Simulation summary

Hg3 Mg1 S4 in R3m, (0001)-plane biaxial strain: +2.4%, cell clamped out of plane | GGA-PBEsol | energy relative to the unstrained cell: 11.59 meV/atom | mean in-plane stress, positive in tension: 2.994 GPa
C8 Si7 Sn1 in R3m, +1% (0001) biaxial strain | r²SCAN | volume: 11.2 Å³ per atom
Ag1 Ti1 Zn2 in Fm$\bar{3}$m | HSE | bulk modulus: 110 GPa
In4AlP5 in I-4m2 | GFN1-xTB (tight binding) | volume: 25.4 Å³ per atom
Mn2Co4GeSb in P4/mmm | r²SCAN-L (remark: doubtful: it includes the strain energy of another functional's geometry) | formation energy: -0.19 eV per atom
V2TiReS8 in Amm2 | BEEF-vdW | calculated band gap: 0.00 eV
Ir1 Mn1 Pt1 Ti1 in Pmmm | LDA (remark: doubtful) | magnetocrystalline anisotropy (positive for an easy axis): -0.038 meV/atom | magnetocrystalline anisotropy per volume (positive for an easy axis): -0.460 MJ/m³
S2 Se2 Sn1 V1 in P$\bar{3}$m1 | HSE | magnetic moment: 0.17 μB per atom